DFT results

* B2 ZrCo(111) surface (Pm$\bar{3}$m), outermost layer Zr, subsurface Co: r2SCAN meta-GGA workfunction 2.78 eV
* tetragonal MgZr$_2$Ti(001) surface (P4/mmm), outermost layer Mg, subsurface Zr: r2SCAN meta-GGA workfunction 3.49 eV